Within HSE06+D3(BJ)//r²SCAN+rVV10, In_6/β-Si3N4(0001) (bare surface) (unreacted with the surface) (remark: the same calculation in r2SCAN+rVV10 missed its lab check; the surface is metastable, as it has a lower form) is found to have an energy of the heaped or upright form less the flat-lying form of 1.27 eV.
Bi4 cluster adsorbed on clean NiAl(110) (unreacted with the surface) was studied in r²SCAN+rVV10 (remark: this method missed its lab check), where its energy of the heaped or upright form less the flat-lying form equals 3.05 eV.
a 5-atom Ta cluster on bare ZrN(100) (unreacted with the surface) was studied in PBEsol (remark: the same calculation in r2SCAN+rVV10 missed its lab check), where its energy of the heaped or upright form less the flat-lying form equals -0.21 eV.
a 2-atom Zn cluster on hydroxylated monoclinic HfO2(-111), with 2.3 terminal OH and 2.3 bridging OH per nm² (unreacted with the surface) was studied in HSE06+D3(BJ)//r²SCAN+rVV10 (remark: the same calculation in r2SCAN+rVV10 missed its lab check; the heaped form may be barely stable, or a saddle), where its energy of the heaped or upright form less the flat-lying form equals 0.29 eV.
a 4-atom Re cluster on bare β-Mo2N(001) (unreacted with the surface) was studied in PBEsol (remark: the same calculation in r2SCAN+rVV10 missed its lab check; rests on an intact structure that is metastable against reacting with the surface), where its energy of the heaped or upright form less the flat-lying form equals 0.83 eV.
Bi_n (n = 3) on O-precovered W(110) (½ ML O in threefold hollows, 2×1 periodicity) (unreacted with the surface) was studied in PBEsol (remark: the same calculation in r2SCAN+rVV10 missed its lab check), where its energy of the heaped or upright form less the flat-lying form equals 1.68 eV.
Within HSE06+D3(BJ)//r²SCAN+rVV10, Sn_6 adsorbed on TMS-functionalized α-cristobalite SiO2(101) (2.4 O-TMS and 2.4 OH groups per nm²) (unreacted with the surface) (remark: the same calculation in r2SCAN+rVV10 missed its lab check; may include a change of the surface itself; the flat form isn't level) is found to have an energy of the heaped or upright form less the flat-lying form of -1.59 eV.
Within PBEsol, the Sn_n cluster (n = 5) adsorbed on a 1T-phase HfS2 monolayer (unreacted with the surface) (remark: the same calculation in r2SCAN+rVV10 missed its lab check) is found to have an energy of the heaped or upright form less the flat-lying form of 0.24 eV.
Sn5 cluster adsorbed on clean GaAs(110) (unreacted with the surface) was studied in rev-vdW-DF2 (remark: the same calculation in r2SCAN+rVV10 missed its lab check; the flat form isn't level), where its energy of the heaped or upright form less the flat-lying form equals 0.25 eV.
a 2-atom Zn cluster on Mo(110) (unreacted with the surface) was studied in r²SCAN+rVV10 (remark: this method missed its lab check), where its energy of the heaped or upright form less the flat-lying form equals 1.49 eV.
the Al_6 cluster on the bare CoSi2(111) surface, Si-Co-Si trilayer termination (unreacted with the surface) was studied in r²SCAN+rVV10 (remark: this method missed its lab check; a larger cell may hold a lower, longer shape), where its energy of the heaped or upright form less the flat-lying form equals 0.87 eV.
Within PBEsol, a 6-atom Fe cluster on monolayer h-BN (unreacted with the surface) (remark: the same calculation in r2SCAN+rVV10 missed its lab check) is found to have an energy of the heaped or upright form less the flat-lying form of -1.82 eV.
4-atom Zn nucleus on a Cu(111) substrate (unreacted with the surface) was studied in PBEsol (remark: the same calculation in r2SCAN+rVV10 missed its lab check; a larger cell may hold a lower, longer shape), where its energy of the heaped or upright form less the flat-lying form equals 0.36 eV.
6-atom Mg cluster on the unpassivated (001) surface of β-Mo2N-type tetragonal W2N (unreacted with the surface) was studied in r²SCAN+rVV10 (remark: this method missed its lab check; a larger cell may hold a lower, longer shape; the program warned about an electronic state; the slab's magnetism may be an artefact; the surface is metastable, as it has a lower form), where its energy of the heaped or upright form less the flat-lying form equals 1.47 eV.
a 4-atom Ag cluster on monolayer MoSe2 (unreacted with the surface) was studied in PBEsol (remark: the same calculation in r2SCAN+rVV10 missed its lab check), where its energy of the heaped or upright form less the flat-lying form equals -0.20 eV.
a 4-atom Mg cluster on TiN(111) capped by 1 ML O occupying the N sites of the following layer (unreacted with the surface) was studied in PBEsol (remark: the same calculation in r2SCAN+rVV10 missed its lab check; an idealized termination), where its energy of the heaped or upright form less the flat-lying form equals 1.08 eV.
5-atom Sn nucleus on an Ir(111) substrate (unreacted with the surface) was studied in PBEsol (remark: the same calculation in r2SCAN+rVV10 missed its lab check), where its energy of the heaped or upright form less the flat-lying form equals 1.79 eV.
a supported Ti cluster (5 atoms) on clean TiO2(110) in the rutile structure (unreacted with the surface) was studied in r²SCAN+rVV10 (remark: this method missed its lab check; rests on an intact structure that is metastable against reacting with the surface; depends on the slab's thickness), where its energy of the heaped or upright form less the flat-lying form equals -0.71 eV.
a 3-atom Pd cluster on θ-TaN(0001) with a full layer of NH in the sites of the next N (unreacted with the surface) was studied in PBEsol (remark: the same calculation in r2SCAN+rVV10 missed its lab check; an idealized termination; the flat form isn't level), where its energy of the heaped or upright form less the flat-lying form equals -0.34 eV.
Within rev-vdW-DF2, 5-atom Pd cluster on clean Si(100), p(2×2) asymmetric-dimer reconstruction (unreacted with the surface) (remark: the same calculation in r2SCAN+rVV10 missed its lab check; an atom lies within the surface; rests on an intact structure that is metastable against reacting with the surface; the flat form isn't level) is found to have an energy of the heaped or upright form less the flat-lying form of 0.23 eV.
Within r²SCAN+rVV10, a 6-atom Nb cluster on Ru(0001) covered by a full monolayer of H in fcc hollow sites (unreacted with the surface) (remark: this method missed its lab check; a larger cell may hold a lower, longer shape; rests on an intact structure that is metastable against reacting with the surface) is found to have an energy of the heaped or upright form less the flat-lying form of 0.62 eV.
Ni4 cluster adsorbed on clean GaN(10-10) (unreacted with the surface) was studied in r²SCAN+rVV10 (remark: this method missed its lab check), where its energy of the heaped or upright form less the flat-lying form equals 0.70 eV.
a 6-atom Sn cluster on monolayer MoTe2 (unreacted with the surface) was studied in r²SCAN+rVV10 (remark: this method missed its lab check; the flat form isn't level), where its energy of the heaped or upright form less the flat-lying form equals -1.21 eV.
Within r²SCAN+rVV10, a 6-atom Au cluster on monolayer 1T-PtSe2 (unreacted with the surface) (remark: this method missed its lab check; the flat form isn't level) is found to have an energy of the heaped or upright form less the flat-lying form of -0.01 eV.